Calculated properties

crystal	symmetry	functional	remark	volume [Å3/atom]
CuIn₅	I4/mcm	r2SCAN	-	23.3
Ti4VPd3	P4/mmm	PET-OMat-S (machine-learned potential)	-	15.6
BeCd₄SSe₄	I4̄	PBEsol	-	24.8
YMn3Al3GaO12	R-3	PBEsol	not the ground state	9.4